Computed values

r2SCAN on r2SCAN+rVV10 geometries gives a surface Ru atom (bonded to 10 Ru; 0.7 Å below the surface's top heavy atom; one of 8 alike) of clean (10-10) surface of ruthenium a Bader charge of Ru (ground state) of -0.02 e and a Bader charge of Ru (with the core hole, counting its charge) of -0.32 e.